Calculated properties

compound; system; theory; remark; result
wurtzite GaN with Sc on 8.33% of the cation sites; (0001) film at -2% biaxial strain, one quasi-random Ga44Sc4N48 cell, single domain; DFT (LDA); the same calculation in r2SCAN+rVV10 missed its lab check; effective piezoelectric coefficient d33,f of a clamped film along the film normal 1.69 pm/V
gaseous SnH3(vinyl)⁻; doublet, anion of: trihydrido(vinyl)tin; ωB97X-D3(BJ); the ion is at best metastable; "Sn Hirshfeld charge -0.06 e; minimum Hirshfeld atomic charge among terminal H atoms on the central Sn -0.21 e; maximum Hirshfeld charge among terminal H ligands on the Sn center -0.16 e; Hirshfeld charge of the vinyl ligand -0.41 e; unpaired spin population on tin from Hirshfeld analysis 0.53; minimum spin population (Hirshfeld) of a terminal hydrogen atom bound to the central tin 0.00"